Computed values

According to r²SCAN, NiSi₃P₄ in I4̄2m, No. 121 (ε_biax = -1% in the (001) plane) has a strain along the (001) plane normal of 0.868 %.

At the GGA-PBEsol level, β-elemental tin (ε_biax = -1.6% in the (001) plane) shows a strain along the (001) plane normal of 0.922 %.

At the GGA-PBEsol level, tetragonal germanium(IV) oxide (ε_biax = -0.5% in the (001) plane) shows a strain along the (001) plane normal of 0.322 %.

According to GGA-PBEsol, lanthanum aluminum germanide (LaAlGe) in I4₁md, No. 109 (ε_biax = +2.4% in the (001) plane) has a strain along the (001) plane normal of -1.412 %.

At the GGA-PBEsol level, cubic zinc monosulfide (ε_biax = -3% in the (001) plane) (remark: doubtful) shows a strain along the (001) plane normal of 3.599 %.

At the GGA-PBEsol level, φ-AgIn₂ (ε_biax = -0.5% in the (001) plane) shows a strain along the (001) plane normal of 0.346 %.

According to GGA-PBEsol, the strontium zinc nitride Sr₂ZnN₂ in I4/mmm, No. 139 (ε_biax = +0.75% in the (001) plane) has a strain along the (001) plane normal of -0.312 %.

According to GGA-PBEsol, CuAu-ordered Ga₀.₅Al₀.₅N in P4̄m2, No. 115 (ε_biax = +0.8% in the (001) plane) has a strain along the (001) plane normal of -0.903 %.

At the GGA-PBEsol level, ordered Sc₀.₂₅Ga₀.₂₅Al₀.₅N in P4̄2m, No. 111 (ε_biax = +3.6% in the (001) plane) shows a strain along the (001) plane normal of -4.965 %.

According to GGA-PBEsol, Si2GeSn in P-4m2 (+1% biaxial strain in the (001) plane) has a strain along the (001) plane normal of -0.826 %.

According to r²SCAN, HfSiC₂ in P4̄m2, No. 115 (ε_biax = -2% in the (001) plane) has a strain along the (001) plane normal of 1.711 %.

According to GGA-PBEsol, PbTiO3 in P4mm (+2.25% biaxial strain in the (001) plane) has a strain along the (001) plane normal of -4.387 %.

At the r²SCAN level, ordered Ge₀.₇₅Si₀.₂₅ in P4̄m2, No. 115 (ε_biax = +1.5% in the (001) plane) shows a strain along the (001) plane normal of -1.097 %.

According to GGA-PBEsol, AlB₂N₃ in I4̄m2, No. 119 (ε_biax = -1.6% in the (001) plane) has a strain along the (001) plane normal of 0.895 %.

According to GGA-PBEsol, Hf₂Pd intermetallic in I4/mmm, No. 139 (ε_biax = +0.5% in the (001) plane) has a strain along the (001) plane normal of -0.659 %.

At the GGA-PBEsol level, Hf₂Au intermetallic in I4/mmm, No. 139 (ε_biax = +0.8% in the (001) plane) shows a strain along the (001) plane normal of -1.073 %.

According to GGA-PBEsol, rutile SnO2 in P42/mnm (+3% biaxial strain in the (001) plane) has a strain along the (001) plane normal of -1.876 %.